Task: estimate the HISS + one-dimensional multiphonon theory with HSE06 coupling result for Sn replacing Hf paired with H at an interstitial site in monoclinic hafnium dioxide (total magnetic moment 1 μB for q = 0 and 0 μB for q = -1, metastable configuration at q = 0) (remark: one charge is never the lowest (negative U); it has rearranged away from the named sites; one vibration describes it poorly; the host also self-traps holes; other routes probably dominate; depends on where the coupling is taken; such values missed their lab check badly, and real capture can be far faster).
Answer: direct multiphonon capture cross-section at 300 K (hole capture at charge -1) 6.9e-18 cm²